According to HSE, Br16Cd3Zn5 (space group C2) has a calculated direct band gap of 4.07 eV.

At the HSE level, CdCs2Hg2SSe3 (space group C2/m) shows a calculated direct band gap of 2.34 eV and a calculated band gap with SOC of 2.29 eV.

At the HSE level, CoO(OH) (space group Pnma) shows a calculated direct band gap of 4.14 eV.

At the HSE level, B8Pt3S14 (space group P-3) shows a calculated direct band gap of 1.95 eV and a calculated band gap with SOC of 1.88 eV.

According to HSE, BeCu2Se4Si (space group I-4) has a calculated direct band gap of 2.37 eV.

According to r2SCAN+rVV10, Ca2SeSn2Te3 (space group P4mm) has a calculated direct band gap of 0.64 eV.

At the HSE level, BaCu2SiTe4 (space group P3_121) shows a calculated direct band gap of 1.93 eV.

At the r²SCAN level, I2Pd2Se (space group I4_1/amd) shows a calculated direct band gap of 0.98 eV.